First-principles data

[DFT-r2SCAN] Mo-Ru-Cu compound MoRu2Cu (Cmcm) (remark: the magnetic order is undecided): largest atomic moment = 0.31 μB, magnetisation = 0.12 T, size of the spin polarisation at Fermi level = 2 %, lead of parallel spins over the best other order = 2.9 meV per magnetic atom